Simulation summary

The (010) surface of TiTaPtAl3 in Amm2 (11.6 Å film) was studied in DFT-PBEsol, where its work function φ equals 4.28 eV.

Within DFT (r2SCAN), a Zr2CoGe(010) slab in P21/m (film 11.2 angstroms in thickness) is found to have a density of electronic states g(E) within roughly 0.2 eV on either side of the Fermi level of 0.798 states/eV per atom.

Within PET-OMat-S (machine-learned potential), a chlorine substitutional on sulfur (Cl_S) (site 2 of 6) in Cd2HgS3 in Cm (site fraction 1/18) is found to have a ΔE_sub of -0.63 eV.

NbCr2SeS5 in Cm was studied in r2SCAN+rVV10, where its crystal density equals 4.246 g/cc, its mean nearest-neighbor separation equals 2.380 angstrom, its unit-cell parameter a equals 12.76 angstrom, its cell parameter along the b axis equals 3.414 angstrom, its unit cell dimension c equals 8.159 angstrom and its conventional-cell β equals 106.3 degrees.